Simulation summary

crystal	space group	case	theory	result	experiment
In₂ScAlN₄	Cm	-	LDA	volume per atom 13.6 Å^3/atom	-
romarchite (SnO)	-	-	LDA	calculated bandgap 0.18 eV	band gap = 0.7 eV (indirect, optical absorption)
(112̄0)-oriented HfZr surface	P6̄m2	slab thickness = 9.5 Å	PBEsol	average nearest-neighbor distance ⟨d_NN⟩ 3.008 Å; height difference between the highest and lowest nuclei in the film 7.689 Å; minimum atomic pair distance r_min 2.970 Å	-
(100)-oriented epsilon-Cu₃Sn surface	Pmmn	slab thickness = 8.5 Å	r2SCAN	specific surface energy 0.98 J/m²	-